cubic Y2O3 (Ia-3), interstitial Zn (Zn_{i}) | G0W0 from r2SCAN + r2SCAN relaxation energies (remark: a lower state may be missing; a charge may not be stable; the host's gap may be too narrow; not converged with the cell's size; not checked against measurements) | transition level above valence band (0/-1): 5.46 eV
YAG (Y3Al5O12), W on the Y site (W_{Y}) | G0W0 from r2SCAN + r2SCAN relaxation energies (remark: spin-orbit coupling matters here, and is left out; less sure for a partly filled d or f shell; the carriers may be the host's own; a charge may not be stable; the host's gap may be too narrow; not converged with the cell's size; not checked against measurements) | transition level above valence band (0/-1): 6.67 eV
zinc-blende SiGe, B–vacancy complex (B_{Si}–V_{Si}), chemically ordered alloy, most stable configuration at every charge state | DD-r2SCAN (remark: the spin is unsure; not checked against measurements) | transition level above valence band (0/-1): 0.36 eV | pressure coefficient of the transition level's height above the valence band (0/-1): -6 meV/GPa | pressure coefficient of the transition level's depth below the conduction band (0/-1): -11 meV/GPa
monoclinic ZrO2 (P21/c), Si on O's site, on the 4e site with 3 Zr + 1 O neighbours at a mean 2.21 Å | DD-RSH-CAM (remark: an unsure finite-size correction) | transition level above valence band (+6/+4): 3.78 eV | transition level below conduction band (+6/+4): 2.51 eV